r2SCAN+rVV10 gives amorphous Sn80In12W8 oxide (remark: a learned potential made the glass) a minimum thermal conductivity at 300 K (Cahill-Pohl model) of 0.93 W/mK, a high-T Cahill-Watson-Pohl minimum thermal conductivity of 1.0 W/mK, a longitudinal sound velocity of 5.04 km/s and a transverse sound velocity of 2.60 km/s.
r2SCAN+rVV10 predicts that amorphous Ge50Sb20Te30 (remark: a learned potential made the glass; this method failed its lab check; its conductivities tend to be low) has a thermal conductivity (Allen-Feldman, 300 K) of 0.178 W/mK and a heat diffusivity at 300 K of 0.132 mm²/s.